First-principles data

When CeBrCl2 (space group P21/m) is calculated with r2SCAN+U shifted to the HSE06 gap, the RI at 589 nm (vibration direction 3° from a) is 1.83, the n(589 nm) nearly ⊥ ab is 1.86 and the refractive index at 589 nm for light polarized along b is 1.89.

When Rb2Cu2ThTe4 (space group C2/m) is calculated with r2SCAN+rVV10 shifted to the HSE06 gap, the n(589 nm) nearly ⊥ ab is 2.80, the refractive index at 589 nm for light polarized along b is 3.23 and the RI at 589 nm (vibration direction 5° from a) is 3.38.

We ran r2SCAN+rVV10 shifted to the HSE06 gap on Rb₃HoY₂Te₆ (space group C2/m, No. 12) and found that its refractive index at 589 nm normal to the ab plane is 2.55, its refractive index at 589 nm for light polarized along b is 2.80 and its index of refraction along a at a wavelength of 589 nm is 2.80.

We ran r2SCAN+rVV10 shifted to the HSE06 gap on C₇H₁₆N₂O₄S (space group P-1, No. 2) and found that its RI at 589 nm (vibration direction 50° from a) is 1.61, its n(589 nm) at 38° from the b axis is 1.62 and its n(589 nm) at 33° from c is 1.64.

When C₂₁H₁₄N₂O₃ (space group P2₁, No. 4) is calculated with r2SCAN+rVV10 shifted to the HSE06 gap, the RI at 589 nm (vibration direction 10° from a) is 1.78, the refractive index at 589 nm for light polarized along b is 1.95 and the n(589 nm) nearly ⊥ ab is 2.08.

When Tl₂(SeO₃)₃ (space group P2₁/c, No. 14) is calculated with r2SCAN+rVV10 shifted to the HSE06 gap, the RI at 589 nm (vibration direction 38° from a) is 2.02, the n(589 nm) at 47° from c is 2.11 and the refractive index at 589 nm for light polarized along b is 2.13.

When potassium tetrachloroplumbate(II) (space group Pbam, No. 55) is calculated with r2SCAN+rVV10 shifted to the HSE06 gap, the index of refraction along a at a wavelength of 589 nm is 1.79, the refractive index at 589 nm for light polarized along b is 1.81 and the index of refraction along c at a wavelength of 589 nm is 1.82.

We ran r2SCAN shifted to the HSE06 gap on Na₂MgNpS₄ (space group P2/m, No. 10) and found that its n(589 nm) at 35° from c is 2.19, its refractive index at 589 nm for light polarized along b is 2.34 and its RI at 589 nm (vibration direction 17° from a) is 2.40.

When NaBiTe₂ (space group R-3m, No. 166) is calculated with r2SCAN shifted to the HSE06 gap + SOC, the real part of the refractive index at 589 nm with the electric field perpendicular to c is 4.51 and the index of refraction along c at a wavelength of 589 nm is 4.54.

When ZnMnTeO₆ (space group P-31c, No. 163) is calculated with r2SCAN+U shifted to the HSE06 gap, the real part of the refractive index at 589 nm with the electric field perpendicular to c is 2.31 and the index of refraction along c at a wavelength of 589 nm is 2.12.

When PaZrI₆ (space group P-31m, No. 162) is calculated with r2SCAN+rVV10 shifted to the HSE06 gap, the real part of the refractive index at 589 nm with the electric field perpendicular to c is 2.30 and the index of refraction along c at a wavelength of 589 nm is 5.25.

When K₃ScCr₂Se₆ (space group C2/m, No. 12) is calculated with r2SCAN shifted to the HSE06 gap, the refractive index at 589 nm normal to the ab plane is 2.66, the refractive index at 589 nm for light polarized along b is 3.36 and the index of refraction along a at a wavelength of 589 nm is 3.36.

When Sr2Fe2O5 (space group Pbcm) is calculated with r2SCAN+U shifted to the HSE06 gap, the index of refraction along a at a wavelength of 589 nm is 2.10, the refractive index at 589 nm for light polarized along b is 2.10 and the index of refraction along c at a wavelength of 589 nm is 2.15.

We ran r2SCAN+rVV10 shifted to the HSE06 gap on Ba2SmInS5 (space group Cmc21) and found that its index of refraction along a at a wavelength of 589 nm is 2.49, its refractive index at 589 nm for light polarized along b is 2.43 and its index of refraction along c at a wavelength of 589 nm is 2.46.

When Ca₂WO₅ (space group Pnma, No. 62) is calculated with r2SCAN shifted to the HSE06 gap, the index of refraction along a at a wavelength of 589 nm is 2.13, the refractive index at 589 nm for light polarized along b is 2.15 and the index of refraction along c at a wavelength of 589 nm is 2.14.

We ran r2SCAN shifted to the HSE06 gap on Li₂CdUSe₄ (space group P2/m, No. 10) and found that its n(589 nm) at 34° from c is 2.53, its RI at 589 nm (vibration direction 15° from a) is 2.73 and its refractive index at 589 nm for light polarized along b is 2.84.

When C₄H₆N₂O₄ (space group P-1, No. 2) is calculated with r2SCAN+rVV10 shifted to the HSE06 gap, the n(589 nm) at 42° from c is 1.46, the n(589 nm) at 21° from the b axis is 1.68 and the n(589 nm) at 49° from c is 1.83.

When RbKF₃ (space group Imma, No. 74) is calculated with r2SCAN shifted to the HSE06 gap, the index of refraction along a at a wavelength of 589 nm is 1.35, the refractive index at 589 nm for light polarized along b is 1.36 and the index of refraction along c at a wavelength of 589 nm is 1.58.

When LaH₂At (space group Pmmn, No. 59) is calculated with r2SCAN shifted to the HSE06 gap + SOC, the index of refraction along a at a wavelength of 589 nm is 2.93, the refractive index at 589 nm for light polarized along b is 2.98 and the index of refraction along c at a wavelength of 589 nm is 3.18.

When Ag₄I₃Br (space group I-42m, No. 121) is calculated with r2SCAN+rVV10 shifted to the HSE06 gap, the real part of the refractive index at 589 nm with the electric field perpendicular to c is 2.23 and the index of refraction along c at a wavelength of 589 nm is 2.24.

We ran r2SCAN shifted to the HSE06 gap on SrMgF4 (space group P21/c) and found that its refractive index nearly perpendicular to (100) at a wavelength of 589 nm is 1.42, its n(589 nm) at 7° from c is 1.44 and its refractive index at 589 nm for light polarized along b is 1.44.

When C₁₄H₁₃N₃O₃S (space group P2₁, No. 4) is calculated with r2SCAN+rVV10 shifted to the HSE06 gap, the RI at 589 nm (vibration direction 40° from a) is 1.73, the refractive index at 589 nm for light polarized along b is 1.82 and the n(589 nm) at 13° from c is 1.94.

When C₆H₁₆Cl₂N₄O₁₀ (space group P2₁/c, No. 14) is calculated with r2SCAN+rVV10 shifted to the HSE06 gap, the n(589 nm) at 55° from c is 1.58, the refractive index at 589 nm for light polarized along b is 1.62 and the RI at 589 nm (vibration direction 17° from a) is 1.66.

When Li₆NBr₃ (space group Ibca, No. 73) is calculated with r2SCAN shifted to the HSE06 gap, the index of refraction along a at a wavelength of 589 nm is 1.87, the refractive index at 589 nm for light polarized along b is 1.86 and the index of refraction along c at a wavelength of 589 nm is 1.84.

We ran r2SCAN shifted to the HSE06 gap on CsNaRuF₆ (space group P312, No. 149) and found that its real part of the refractive index at 589 nm with the electric field perpendicular to c is 1.49 and its index of refraction along c at a wavelength of 589 nm is 1.48.

We ran r2SCAN+rVV10 shifted to the HSE06 gap on C₁₂H₁₆Cu₃N₁₆O₂ (space group C2/m, No. 12) and found that its n(589 nm) at 21° from c is 1.78, its RI at 589 nm (vibration direction 41° from a) is 1.94 and its refractive index at 589 nm for light polarized along b is 1.99.

When K₄(CO₃)₂·3H₂O (space group C2/c, No. 15) is calculated with r2SCAN+rVV10 shifted to the HSE06 gap, the refractive index at 589 nm for light polarized along b is 1.52, the RI at 589 nm (vibration direction 21° from a) is 1.53 and the n(589 nm) at 52° from c is 1.55. In the lab, it shows a refractive index of 1.474 (at 589 nm, least principal value).

When RbKPbBr4 (space group I4mm) is calculated with r2SCAN shifted to the HSE06 gap + SOC, the real part of the refractive index at 589 nm with the electric field perpendicular to c is 2.11 and the index of refraction along c at a wavelength of 589 nm is 1.95.

When verbeekite (palladium diselenide) is calculated with r2SCAN shifted to the HSE06 gap, the n(589 nm) at 7° from c is 4.31, the refractive index at 589 nm for light polarized along b is 5.38 and the refractive index nearly perpendicular to (100) at a wavelength of 589 nm is 5.78.

When CaSn(OH)₂Br₂ (space group P3m1, No. 156) is calculated with r2SCAN shifted to the HSE06 gap, the real part of the refractive index at 589 nm with the electric field perpendicular to c is 2.09 and the index of refraction along c at a wavelength of 589 nm is 2.18.

We ran r2SCAN+rVV10 shifted to the HSE06 gap on C₂H₁₀ClN₂O₂P (space group P2₁, No. 4) and found that its refractive index at 589 nm for light polarized along b is 1.66, its n(589 nm) at 41° from c is 1.68 and its RI at 589 nm (vibration direction 46° from a) is 1.68.

We ran r2SCAN shifted to the HSE06 gap on KNp(SO₄)₂ (space group P-1, No. 2) and found that its n(589 nm) at 21° from the b axis is 1.67, its RI at 589 nm (vibration direction 25° from a) is 1.70 and its n(589 nm) at 30° from c is 1.70.